compound, symmetry, system, functional, remark, log10 of the diffusion coefficient in m²/s at 100 °C, log10 of the diffusion coefficient in m²/s at 400 °C, log10 of the diffusion coefficient in m²/s at 800 °C, diffusion activation energy Q (from the slope of the Arrhenius plot at 400 °C) [eV], log₁₀[D₀/(m² s⁻¹)] at 400 °C
V2N (divanadium nitride), "P-31m, trigonal", "H interstitial migration, no tunneling, in the slowest direction, along [001]", r2SCAN+rVV10 + harmonic transition-state theory on rescaled r2SCAN geometries and vibrations, not checked against measurements; reaching this path from the most stable site may cost more, -24.2, -16.0, -12.2, 1.35, -5.9
CuAl2 (copper dialuminide), "I4/mcm, tetragonal", "F interstitial migration, in the fastest direction, along [001]", RPBE + harmonic transition-state theory on rescaled r2SCAN geometries and vibrations, not checked against measurements, -10.2, -8.4, -7.5, 0.30, -6.1
Ti2AlN, "P63/mmc, hexagonal", "H interstitial migration, no tunneling, in the fastest direction, within the (001) plane", r2SCAN + harmonic transition-state theory, not checked against measurements, -12.2, -9.6, -8.4, 0.43, -6.4
TiAl3, I4/mmm, "O migration by the interstitial mechanism, in the fastest direction, nearly isotropic", RPBE + harmonic transition-state theory on rescaled r2SCAN geometries and vibrations, not checked against measurements, -10.5, -8.8, -8.0, 0.31, -6.5
NiSi, Pnma, "P migration by the interstitial mechanism, at rest P takes a site of Ni and pushes that atom out, in the slowest direction, along [001]", r2SCAN + harmonic transition-state theory, "not checked against measurements; one saddle of the network is mostly a move of host atoms, with an assumed prefactor; most of the impurity would be trapped at vacancies, so a measured diffusivity would be lower; reaching this path from the most stable site may cost more", -31.2, -19.9, -14.9, 1.86, -6.0
TiSi2, Fddd, "Cl migration by the interstitial mechanism, at rest Cl takes a site of Si and pushes that atom out, with a the shortest axis and c the longest, in the fastest direction, along [001]", r2SCAN + harmonic transition-state theory, "not checked against measurements; most of the impurity would be trapped at vacancies, so a measured diffusivity would be lower", -24.3, -16.6, -13.1, 1.26, -7.2
Ti2AlC, "P63/mmc, hexagonal", "B interstitial migration, in the fastest direction, within the (001) plane", r2SCAN + harmonic transition-state theory, not checked against measurements, -21.0, -14.4, -11.3, 1.10, -6.1
Mo (molybdenum), "Im-3m, cubic", B interstitial migration, r2SCAN + harmonic transition-state theory, this method missed its lab check on diffusivities, -23.7, -16.1, -12.5, 1.27, -6.6
NiAl (nickel monoaluminide), "Pm-3m, cubic", P interstitial migration, PBEsol + harmonic transition-state theory on rescaled r2SCAN geometries and vibrations, "not checked against measurements; most of the impurity would be trapped at vacancies, so a measured diffusivity would be lower", -9.9, -8.7, -8.3, 0.18, -7.4
Cu (copper), "Fm-3m, cubic", Cl interstitial migration, r2SCAN + harmonic transition-state theory, "not checked against measurements; the small cell strains the interstitial, raising its energy; the small cell strains the saddle, raising its energy; most of the impurity would be trapped at vacancies, so a measured diffusivity would be lower", -10.9, -8.9, -8.0, 0.32, -6.5
RuSi (ruthenium monosilicide), "Pm-3m, cubic", O interstitial migration, RPBE + harmonic transition-state theory on rescaled r2SCAN geometries and vibrations, "not checked against measurements; most of the impurity would be trapped at vacancies, so a measured diffusivity would be lower; reaching this path from the most stable site may cost more", -13.4, -10.6, -9.3, 0.46, -7.1
TaN, P-62m, "F migration by the interstitial mechanism, on the way F takes a site of N and pushes that atom out, in the slowest direction, within the (001) plane", RPBE + harmonic transition-state theory on rescaled r2SCAN geometries and vibrations, not checked against measurements; a lower path may have been missed, -61.1, -36.6, -25.3, 4.07, -6.2